Simulation summary

When Si is calculated with LDA, the bulk modulus B_0 is 97 GPa. In experiments on it, the bulk modulus is 98 GPa (cubic diamond, 298 K).